DFT results

formula; space group; case; functional; result
rutile PtO₂; -; (110) facet; DFT-r2SCAN; surface energy 1.3 J/m2
tetragonal K₄NbO₄; P4̄2₁c; wavelength: 633, thickness: 10; DFT-r2SCAN; "CIELAB a* 20; b* component in CIE L*a*b* color space 7; C* value in CIELAB colour space 21; flat-surface solar absorptance 82 %; T_vis (daylight, 10 nm thick film) 93 %; width of the photon-energy range with indefinite permittivity 0.05 eV"
hexagonal Zr₄BeB₇; P6̄m2; spin-orbit: if heavy; phonons alone in r2SCAN, at 300 K; "ρph(300 K) 9.84 μΩ·cm; electron MFP at room temperature (r²SCAN, incl. SOC correction if any) 18.1 nm"
TiSn2O4; P42/mbc; -; DFT-r2SCAN; magnetization M 0.0 μB per atom
Ho2Fe3Si5; P4/mnc; -; DFT-r2SCAN; formation energy -0.6 eV/atom
half-Heusler HfNiSi; -; temperature: 300; Boltzmann equation in the hybrid HSE06; "average κL at room temperature (HSE06, BTE) 36.78 W/mK; smallest principal value of the HSE06 BTE lattice thermal conductivity tensor at room temperature 36.78 W/mK; κL,max/κL,min at room temperature (HSE06, BTE) 1.00; mean frequency-normalised phonon linewidth at room temperature from HSE06 Boltzmann transport 0.46 %; proportion of lattice thermal conductivity due to interband phonon tunnelling at room temperature (Boltzmann transport, HSE06) 0.11 %"
orthorhombic PrPaNi₂In; Cmmm; -; DFT-r2SCAN; vF 3.22 10⁵ m/s
tetragonal MgGa₂SiAs₄; I4̄2m; -; DFT-HSE06; computed bandgap energy 1.5 eV
Zr6Bi2P; P-62m; -; DFT-r2SCAN; volume per atom 22 Å³ per atom
tetragonal SrWO₄; I4₁/amd; (100) facet; r2SCAN+rVV10; surface energy 0.5 J/m2
tetragonal Hg₃InS₄; I4̄2m; -; DFT-PBEsol; magnetization M 0.0 μB per atom
monoclinic AlBO₃; C2/c; -; DFT-HSE06; computed bandgap energy 6.9 eV
orthorhombic NiPtS₂; Pmna; -; r2SCAN+rVV10; "shear modulus 33 GPa; tensile modulus 90 GPa"
tetragonal PtHf₂Se₂; I4/mmm; -; r2SCAN+rVV10; "volumetric mass density 11.73 g cm⁻³; atomisation energy per atom 6.12 eV/atom; density of states at the Fermi level 0.449 per eV per atom"
BaYSbS4; Pnma; -; HSEsol; computed bandgap energy 2.1 eV
cubic Cs₂RbBiTe₃; P2₁3; -; r2SCAN+rVV10; compression modulus 9 GPa